First-principles data

At the GGA-PBEsol level, SrLaTe2 in P4/nmm shows an intrinsic (phonon-limited) resistivity along the easy transport direction at room temperature of 35.65 μΩ cm, a ρ_max/ρ_min over crystal directions of 26.53 and an electrical resistivity of a square nanowire 8 nm wide at room temperature of 60.5 μΩ cm.

At the r²SCAN level, lithium gallate (LiGaO2) in #141 shows an electron DOS mass of 0.361 m_e, an effective electron mass m_n* in the direction of lowest mass of 0.354 m_e, an electron effective mass in the heaviest direction of 0.392 m_e, an energy of the next band above the CBM at the same k-point, relative to the CBM of 2.63 eV, a valence-band DOS effective mass of 5.484 m_e and a hole effective mass in the lightest direction of 1.339 m_e.

According to r²SCAN, Ti3TcH4 in #123 has a volume per atom of 9.1 Å³/atom.

According to Boltzmann equation in PET-MAD, on a structure that the potential relaxed and DFT didn't, K2SrMgI6 in #36 (temperature: 300) has an average lattice thermal conductivity at room temperature from the Boltzmann transport equation with a machine-learned potential of 0.22 W/m·K, a phonon thermal conductivity in the direction of highest conductivity at room temperature from Boltzmann transport calculations with an ML potential of 0.26 W/m·K, a Boltzmann-transport lattice thermal conductivity κ_l along the poorest-conducting direction at room temperature from a machine-learned force field of 0.20 W/m·K, a max/min LTC anisotropy at room temperature (MLIP-BTE) of 1.35, a mean phonon thermal conductivity κ_ph at room temperature for isotopically pure material (Boltzmann transport, machine-learned force field) of 0.23 W/m·K and an average phonon linewidth as a percentage of frequency at room temperature from a BTE calculation with a machine learning potential (MLP) of 7.8 %.

At the r²SCAN level, Hf4Nb3Pt in #229 shows a volume per atom of 19.2 Å³/atom.

At the r²SCAN+U level, Pb2CoTaO6 in Fm-3m (no spin) shows a volume per atom of 12.0 Å³/atom.

According to HSE06, on the structure from r²SCAN, vanadium dioxyfluoride (VO2F) in #9 has a high-frequency dielectric constant (HSE06) of 4.34.

At the GGA-PBE level, Tc2AlSi2 in #139 shows a net spin moment of 0.00 Bohr magnetons per atom.

According to GGA-PBEsol, LiZrSiAs in #129 has a resistivity ρ at 300 K of 17.3 μΩ cm.

According to r²SCAN, 1T-TaS2 in P-3m1 (wavelength: 1550, thickness: 10) has a b* value of 21, a C* of 21, a flat-surface solar absorptance of 55 %, a visible light transmittance of a film 10 nm thick of 58 %, a width of the photon-energy range with indefinite permittivity of 0.40 eV and a polarization contrast in reflectance at 1550 nm of 77 points.

According to phonons alone in r²SCAN, at 300 K, ScHgH in #129 has an electronic mean free path ℓ at room temperature calculated with r²SCAN of 3.7 nm.

According to r²SCAN, Li2PtP2 in P21/c has a net spin moment of 0.00 Bohr magnetons per atom.

At the r²SCAN level, Pt2O3F2 in C2/m shows a mass per unit volume of 9.10 g/cm3 and a cohesive energy E_c of 3.95 eV/atom.

According to r²SCAN+U, LaFeF6 in #143 has a volume per atom of 13.9 Å³/atom.

According to r²SCAN, Pb2TiO4 in #139 has an E_form of -2.08 eV/atom.

According to r²SCAN+rVV10, Cs2SiAsP in C2/m has a calculated energy band gap of 1.48 eV.

At the HSE level, LiAs3O4Cl2 in #7 shows a calculated smallest direct gap of 3.79 eV.

According to r²SCAN, LuRu2P2 in #139 has a resistivity ρ at 300 K of 19.2 μΩ cm.

According to a learned potential, quasi-harmonic to first order, on a structure that the potential relaxed and DFT didn't, AgCdBr3 in #161 has a mean linear thermal expansivity at room temperature calculated with a machine-learned force field (MLFF) of 17.8 ×10⁻⁶ K⁻¹, an average Grüneisen parameter at room temperature from a machine-learning potential of 1.60, a MLIP-predicted isochoric thermal pressure coefficient at room temperature of 2.43 MPa/K, an axial thermal expansivity along a at room temperature using a machine-learned force field of 13.7 ×10⁻⁶ K⁻¹, a linear thermal expansion coefficient along the b axis at room temperature from a machine-learned potential of 13.7 ×10⁻⁶ K⁻¹ and a linear thermal expansion coefficient α_c at room temperature calculated with a machine learning interatomic potential of 25.9 ×10⁻⁶ K⁻¹.

According to GGA-PBEsol, BaIr2Al9 in #191 has a resistivity ρ at 300 K of 22.8 μΩ cm.

According to a learned potential, quasi-harmonic to first order, on a structure that the potential relaxed and DFT didn't, Co3RuAs12 in #148 has a mean linear thermal expansivity at room temperature calculated with a machine-learned force field (MLFF) of 7.1 ×10⁻⁶ K⁻¹, a linear thermal expansivity α averaged over 300–1000 K with a machine-learned force field of 7.6 ×10⁻⁶ K⁻¹, an average Grüneisen parameter at room temperature from a machine-learning potential of 1.22, a MLIP-predicted isochoric thermal pressure coefficient at room temperature of 2.62 MPa/K, an axial thermal expansivity along a at room temperature using a machine-learned force field of 6.9 ×10⁻⁶ K⁻¹ and a linear thermal expansion coefficient along the b axis at room temperature from a machine-learned potential of 6.9 ×10⁻⁶ K⁻¹.

At the r²SCAN level, AlB2P3O12 in P1 shows a volume per atom of 13.7 Å³/atom.

According to r²SCAN, NaHf2CO2 in #164 has an E_form of -2.27 eV/atom.

According to rev-vdW-DF2, Mg5Sb2Te2 in #164 has a net spin moment of 0.00 Bohr magnetons per atom.

At the r²SCAN level, LiScAs in #62 shows a maximum magnetic moment on an individual atom of 0.44 μB, a saturation magnetization of 0.19 T, an absolute spin polarisation at the Fermi level of 27 % and an energy by which FM order is favored over the best competing order of 15 meV per magnetic atom.

According to r²SCAN, Sr2RuH5 in #107 has a mass per unit volume of 4.26 g/cm3, a cohesive energy E_c of 3.27 eV/atom and a density of states at the Fermi level of 0.064 per eV per atom.

At the r²SCAN level, Cs2NaAsO4 in #11 shows a mass per unit volume of 4.60 g/cm3, a formation energy ΔE_cp relative to the most competing phases of -24 meV atom⁻¹ and a cohesive energy E_c of 3.97 eV/atom.

According to r²SCAN, LuCuB4 in #65 has an E_form of -0.42 eV/atom.

At the r²SCAN level, Ba2InGaO5 in Imma shows a net spin moment of 0.00 Bohr magnetons per atom.

At the HSE level, niobium oxytriiodide (NbOI3) in #5 shows a calculated energy band gap of 1.53 eV.

According to r²SCAN, SmPaN2 in #166 has a volume per atom of 15.6 Å³/atom.

According to r²SCAN, rubidium niobate (RbNbO3) in #160 has a clamped-ion dielectric permittivity ε(∞) of 4.68, a lowest optical phonon frequency of 164 cm⁻¹, a highest Γ-point phonon frequency including LO–TO splitting of 782 cm⁻¹ and a negative-permittivity bandwidth in the 770–1250 cm⁻¹ range of 6 cm⁻¹.